Computed values

crystal	space group	functional	calculated electronic band gap [eV]	expt.
triclinic Ti7Ge16O45(TeO3)	P1	DFT-HSE06	3.65	-
Be2AlSbTe2	Cc	DFT-HSE06	2.16	-
hexagonal HgF2	P63mc	DFT-HSE06	2.55	-
orthorhombic Li2Sn3O7	Pnma	G0W0 with spin-orbit coupling	4.43	-
triclinic TaTe2Cl6	P-1	G0W0 with spin-orbit coupling	1.86	-
cubic Li3NbO4	I-43m	DFT-HSE06	5.65	-
cubic Si3As4	P-43m	DFT-HSE06	0.91	-
IrBi2	P21/c	DFT-r2SCAN	0.00	band gap = 0 eV (monoclinic, a metal, no gap)
tetragonal FeAlGe	I4mm	DFT-r2SCAN	0.00	-
tetragonal Li4MgZn2S5	P-4m2	DFT-HSE06	3.76	-
monoclinic Rb4BaSrTh2O8	C2/m	DFT-r2SCAN	3.41	-
orthorhombic GeMoO4	P21212	r2SCAN+U	1.48	-
monoclinic TaBr3Cl	C2/m	DFT-HSE06	2.07	-
monoclinic KAl7Si2F30	C2/c	DFT-HSE06	9.44	-
monoclinic BaB2O4	C2/c	DFT-HSE06	6.53	BaB2O4 (R3c): band gap = 6.2 eV (direct)
monoclinic Ta37Se30	Pm	r2SCAN+D4	0.00	-
BaLaMgAsO6	P42/mmc	DFT-HSE06	4.62	-
cubic Pt2GaGe3	Pn-3m	DFT-r2SCAN	0.00	-
tetragonal Y2NiCuC2	I4/mmm	DFT-PBEsol	0.00	-
monoclinic Ba8Hf6O19(O2)	C2	DFT-r2SCAN	3.60	-
cubic Mn4GaSe4S4	F-43m	DFT-HSE06	0.27	-
cubic Cu3TaPdTe4	P-43m	r2SCAN+rVV10	1.11	-
monoclinic MnSi2O6	C2/c	DFT-HSE06	3.34	-
In2WO6	P212121	DFT-HSE06	4.21	-